Simulation summary

1. monoclinic CsSbO2 (C2/c): r2SCAN mean distance from the Cs site to its 6 nearest neighbours 3.215 Å